We ran r²SCAN on Y4PSb3 (space group Cmmm) (remark: without LO-TO splitting) and found that its highest Γ-point phonon frequency is 226 cm-1.
When Mg4AuTl (space group I422) is calculated with HSE06 (remark: without LO-TO splitting), the highest Γ-point phonon frequency is 250 cm-1.
When Mg2Ga2O5 (space group R3m) is calculated with vdW-DF-cx, the theoretical E_g (direct) is 2.536 eV.
When Sr3GaO (space group Pm-3m) is calculated with PBEsol, the average volume per atom is 26 Å3/atom.
We ran HISS on CuAl2-type In2Cu (space group I4/mcm) and found that its theoretical energy band gap is 0.0 eV.
Experiment gives unstrained ZnTa2O6 (Pbcn) a band gap of 4.36 eV. When ZnTa2O6 (space group P42/mnm) (+3% uniaxial strain along [001], other dimensions held) is calculated with HSE06, the theoretical energy band gap is 4.4 eV.
When NaGaTe2 (space group I4/mcm) is calculated with BEEF-vdW, the formation energy is -0.6 eV atom⁻¹.
We ran PBEsol+DMFT on HfTiNiSi3 (space group Amm2) and found that its maximum long-time d-shell magnetic moment in the paramagnetic phase is 0.185 μB, its maximum equal-time d-shell moment is 1.637 μB and its effective mass enhancement is 1.196.
When Y6MoO12 (space group R-3) (-1.5% uniaxial strain along [11-20]) is calculated with r²SCAN, the lowest zone-center optical phonon frequency (negative if imaginary) is 110.0 cm-1, the average ε_∞ is 4.458 and the mean long-wavelength refractive index is 2.111.
We ran EAM (force field) on TiAg3 (space group P63/mmc) and found that its average volume per atom is 17 Å3/atom.
When Sc2SnSeS3 (space group Cm) is calculated with HSE06, the average electron effective mass is 0.41 m₀.
When Ta3MoO6 (space group R3) (on the lattice of V3MoO6) is calculated with LDA+U, the N(E) within ~0.2 eV of E_F is 0.538 states/eV per atom.